Simulation summary

With r2SCAN+rVV10, we obtain for the reaction O-Sn(tBu)(NMe2)2* + H2O → O-Sn(tBu)(NMe2)(OH)* + HNMe2 (co-reactant's ligand exchange; following O-H* + Sn(tBu)(NMe2)3 → O-Sn(tBu)(NMe2)2* + HNMe2; the grafted Sn is bonded to one O of the surface) on α-cristobalite SiO2(101) with a single-silanol surface concentration of 4.9 × 10¹⁴ cm⁻² (calculated in a cell of 1.63 square nanometers) (remark: not checked against measurements) an initial-state adsorption energy ΔE_ads (negative if energetically favourable) of -0.74 eV, a final-state energy with the by-product desorbed, referenced to the isolated reactants of -0.08 eV, a ΔE from infinitely separated reactants to infinitely separated products for the best of the sites tested of -0.35 eV, a reaction energy from isolated reactants to adsorbed products (before desorption) of -0.81 eV and a ΔE_des (gaseous product) of 0.73 eV. With HSE06 on r2SCAN geometries, we obtain for an O atom (bonded to 3 Ga and 1 Zn; 3.51 Å from the defect) at interstitial H (charge -1; as a hydroxyl; nearest metals Ga at 2.5 Å, Ga at 2.5 Å, Ga at 2.8 Å, In at 2.8 Å and In at 3.0 Å) in a-InGaZnO (In:Ga:Zn = 1:2:1) (remark: such values missed their lab check; a learned potential made the glass; it may ionize in a larger cell; metals trap two of the electrons, and in HSE06 such forms are almost never as stable as charge +1; includes a lasting rearrangement of the glass) a ¹⁷O quadrupolar coupling constant C_Q of -2.35 MHz.